Simulation summary

r²SCAN gives Bi on Ga's site in wurtzite GaN in P63mc (charge +2) an off-centre shift of bismuth relative to the lattice site of 0.02 Å.